Calculated properties

crystal	space group	system	method	atomic RMSD from ideal lattice sites [Å]	peak principal strain w.r.t. the perfect crystal of equal volume, any cell, error up to 2 percentage points [%]
Ni3Al	Pm-3m, #221	random distribution of Ni on the Al sublattice, defect concentration 12% on the Al sublattice, 2.9 per 100 sites overall, FM starting configuration	PBEsol	0.02	0.2
W	Im-3m, #229	random distribution of Cr on the W sublattice, 25.0 for every 100 atomic sites of the perfect crystal	PBEsol	0.05	0.1
Rh	Fm-3m, #225	random distribution of Ir on the Rh sublattice, 25.0 for every 100 atomic sites of the perfect crystal	PBEsol	0.01	0.1
Ta	Im-3m, #229	random distribution of Mo on the Ta sublattice, 12.0 for every 100 atomic sites of the perfect crystal	PBEsol	0.05	0.3
Cu	Fm-3m, #225	random distribution of I on the Cu sublattice, 2.9 for every 100 atomic sites of the perfect crystal	PBEsol	0.14	0.7
TiSi2	Fddd, #70	random distribution of Zn on the Si sublattice, c = 11.9/100 per lattice site, or 18% relative to Si sites only	PBEsol	0.08	0.6
NiSi	Pnma	randomly placed Nb atoms on Ni sites, 3.1 per 100 lattice sites, or 6% of the Ni sites	PBEsol	0.14	2.0
CuAl2	I4/mcm, #140	random distribution of Sb on the Al sublattice, c = 2.9/100 per lattice site, or 4% relative to Al sites only	PBEsol	0.06	0.8